Calculated properties

SnSb2Te4, Ti_Sb center in a sheet, 1 in 8 by DFT-r2SCAN => net μ_spin per cell 1 Bohr magnetons
In2Ga2P3As in R3m, (11-20) surface, 10.2 Å film by DFT-PBE => computed band-gap energy 0.99 eV
CuPt-ordered InP0.5As0.5, (11-20) facet, 8.5 Å film by DFT-PBE (remark: doubtful: it includes the strain energy of another functional's geometry) => surface energy 0.49 J m-2
ZrTiTaN3 in P3m1, W_Ta center, 1 in 4 by MACE-MPA-0 (machine-learned potential) => substitution energy 1.53 eV
TiPBr in P3m1, Si_P center, 1 in 9 by r2SCAN+D3(BJ) => substitution energy 2.61 eV
MnBi in P63/mmc, (11-20) surface, 4.1 Å film by DFT-PBEsol (remark: doubtful: it includes the strain energy of another functional's geometry) => surface energy 0.85 J m-2
B1 scandium(III) nitride, (001) facet, 4.5 Å film by r2SCAN+D3(BJ) => surface energy 1.64 J m-2
ordered AlP0.75As0.25 in Cm by DFT-PBEsol => formation energy -0.53 eV per atom
Janus PtSSe, 2D form, 1 layer by rev-vdW-DF2 (remark: doubtful: it includes the strain energy of another functional's geometry) => formation energy -0.32 eV per atom
wurtzite cadmium(II) selenide by PBE+D3(BJ) => computed largest energy gap near the Fermi level 0.657 eV, computed E_gap (HOMO-LUMO) 0.657 eV [experiment: band gap = 1.74 eV (300 K)]
LuZrSb in I4/mmm by DFT-r2SCAN => computed band-gap energy 0.00 eV
Ta2Se5 in Pmmn, 2D form, 1 layer by r2SCAN+rVV10 => computed minimum direct band gap 1.048 eV